## CuAu-ordered GaInSb₂
DFT-PBE results
volume per atom: 33.0 A^3/atom

## Cs4SnTeS3 (Cc)
DFT-PBEsol results
E_f: -0.97 eV atom⁻¹

## MoWSe₂Te₂ (No. 187), ε_biax = +0.5% in the (0001) plane
HSE06@PBE results
remark: doubtful: the step to a band edge, which was taken from another method's bands, may not hold here
theoretical minimum direct band gap: 0.921 eV

## FeNi₂Co (No. 123)
DFT-PBE results
volume per atom: 11.1 A^3/atom

## BiLi₃ (No. 194)
HSE06@PBE results
theoretical minimum direct band gap: 1.523 eV

## SnZnMgSe₄ (No. 39)
PET-OMAD-S+D3(BJ) (machine-learned potential) results
bulk modulus: 34 GPa

## PtHfSe₄ (No. 10)
PBE+D3(BJ) results
E_f: -0.76 eV atom⁻¹

## In₂SrS₄ (No. 66), sheared by +3% between the [010] and [100] axes
PW91 results
reciprocal of the direction-averaged inverse hole effective mass: 0.916 m₀

## SrCaZr2O6 (Cmmm)
rigid-ion Morse (force field) results
remark: without LO-TO splitting
highest-frequency Γ mode without LO–TO splitting: 880 cm-1

## HfSiN₂O (No. 9)
DFT-PBE results
remark: doubtful
reciprocal of the direction-averaged inverse hole effective mass: 1.931 m₀

## Ta₂O₅ (No. 65), ε_biax = +2% in the (100) plane
DFT-PBEsol results
longest Ta bond length in the first coordination shell: 2.238 Å
out-of-plane strain ε⊥ for the (100) orientation: -1.374 %

## TiMnCsF₆ (No. 74)
PBE+U results
length of lattice vector a: 7.642 Å
b: 7.736 Å
lattice parameter c: 10.81 Å

## NbTiTe₄ (No. 187), 4 GPa
DFT (LDA) results
density of electronic states g(E) within roughly 0.2 eV on either side of the Fermi level: 0.870 states/eV per atom

## cubic WMgSr₂O₆, ε_biax = +1.2% in the (001) plane
DFT-PBEsol results
volume per atom: 12.5 A^3/atom

## NiCo₂Fe₃ (No. 65)
DFT-PBEsol results
E_f: 0.02 eV atom⁻¹

## AgGdBaTe₃ (No. 63)
PBE+U results
maximum site-projected spin moment: 6.880 μ_B

## Ta₂LiNaO₆ (No. 155)
DFT-PBE results
length of lattice vector a: 5.400 Å
lattice parameter c: 13.75 Å
density ρ: 6.998 g/cm³
⟨dNN⟩: 2.037 Å
minimum first-shell coordination distance d_min of O: 1.983 Å
longest O bond length in the first coordination shell: 2.135 Å

## GaInO₃ (No. 8)
DFT-PBEsol results
electron effective mass: 0.28 m₀

## AgLi₅O₂S (No. 123), under uniaxial strain of +0.75% in the [100] direction
DFT-PBE results
reciprocal of the direction-averaged inverse hole effective mass: 1.152 m₀

## In2GaAlN4 (P3m1), -1.6% biaxial strain in the (0001) plane
DFT-PBEsol results
reciprocal of the direction-averaged inverse hole effective mass: 0.378 m₀
total energy per atom referenced to zero strain: 6.818 meV/atom
average in-plane stress (tensile positive): -5.201 GPa

## MgCaF₄ (No. 65), under uniaxial strain of +2.4% in the [100] direction
DFT (LDA) results
total energy per atom referenced to zero strain: 3.076 meV/atom
uniaxial tensile stress (negative in compression): 3.383 GPa

## Zn5Ga3 (R-3m)
PET-OMAD-S (machine-learned potential) results
softest optical mode frequency at q = 0 (negative if unstable): 17.22 cm-1

## SnTiBa₂O₆ (No. 123), ε_biax = -2.4% in the (100) plane
DFT-HSE06 results
theoretical band gap: 3.34 eV

## Cd2SSe (P3m1), +1.5% biaxial strain in the (11-20) plane
DFT-PBEsol results
volume per atom: 26.6 A^3/atom